DFT results

| Formula | Space group | System | Theory | Result |
|---|---|---|---|---|
| tetragonal FeNi₄Pt₄Ru | P4mm | - | r²SCAN+rVV10 | D(E) averaged from about 0.2 eV below to about 0.2 eV above E_F 0.945 states/eV per atom; spin polarization around the Fermi energy -38.88 %; largest on-site spin moment 3.176 μB |
| hexagonal InRhU | P6̄2m | under biaxial strain of +1% in the (0001) plane | r2SCAN | D(E) averaged from about 0.2 eV below to about 0.2 eV above E_F 1.153 states/eV per atom; spin polarization around the Fermi energy 38.21 %; largest on-site spin moment 2.264 μB |
| monoclinic Te₄Ti₂Zn | C2/m | - | PBEsol | D(E) averaged from about 0.2 eV below to about 0.2 eV above E_F 0.781 states/eV per atom; Voigt–Reuss–Hill shear modulus 26.64 GPa; polycrystalline Young's modulus (Hill) 69.11 GPa; polycrystalline Poisson's ratio ν (Hill average) 0.297; longitudinal sound speed in the polycrystalline material 3.699 km s⁻¹; S-wave velocity of the polycrystalline material 1.988 km s⁻¹ |
| rhombohedral B₆Ta₂W | R3̄m | uniaxial ε_[112̄0] = +2%, ε_⊥ = 0 | PBEsol | D(E) averaged from about 0.2 eV below to about 0.2 eV above E_F 0.391 states/eV per atom; elastic strain energy 6.429 meV per atom; σ_uniaxial (tensile > 0) 11.36 GPa |
| hexagonal YZr₈ | P6/mmm | - | v2-sregTM | D(E) averaged from about 0.2 eV below to about 0.2 eV above E_F 0.734 states/eV per atom |
| hexagonal Cu₃Mo₂Ni₃ | P6̄m2 | - | mBEEF | D(E) averaged from about 0.2 eV below to about 0.2 eV above E_F 1.234 states/eV per atom |
| hexagonal AlAuTi | P6₃/mmc | under biaxial strain of +1.5% in the (101̄0) plane | r²SCAN+SOC | D(E) averaged from about 0.2 eV below to about 0.2 eV above E_F 0.878 states/eV per atom; elastic strain energy 5.418 meV per atom; half-trace of the in-plane stress tensor (compression negative) 3.523 GPa |
| tetragonal Pt₃Sb₄Sr₂Zr | P4̄m2 | +2.4% (001) biaxial strain, out-of-plane dimension fixed | PBEsol | D(E) averaged from about 0.2 eV below to about 0.2 eV above E_F 0.451 states/eV per atom; half-trace of the in-plane stress tensor (compression negative) 4.164 GPa |
| orthorhombic AsLaRb | Imm2 | at the lattice parameters of KLaAs | LDA | D(E) averaged from about 0.2 eV below to about 0.2 eV above E_F 0.674 states/eV per atom |
| NiAs-type IrSn | P6₃/mmc | under biaxial strain of -0.75% in the (112̄0) plane | LDA | D(E) averaged from about 0.2 eV below to about 0.2 eV above E_F 0.412 states/eV per atom; mean carrier speed at the Fermi energy 7.439 10⁵ m/s; elastic strain energy 1.556 meV per atom; half-trace of the in-plane stress tensor (compression negative) -1.630 GPa |
| Au3Li7 | C2/m | - | r2SCAN | D(E) averaged from about 0.2 eV below to about 0.2 eV above E_F 0.307 states/eV per atom; Voigt–Reuss–Hill shear modulus 12.07 GPa; polycrystalline Young's modulus (Hill) 32.83 GPa; polycrystalline Poisson's ratio ν (Hill average) 0.360; longitudinal sound speed in the polycrystalline material 2.812 km s⁻¹; S-wave velocity of the polycrystalline material 1.316 km s⁻¹ |
| rhombohedral CuO₂ | R3̄m | - | LDA | D(E) averaged from about 0.2 eV below to about 0.2 eV above E_F 0.843 states/eV per atom; mean carrier speed at the Fermi energy 2.400 10⁵ m/s |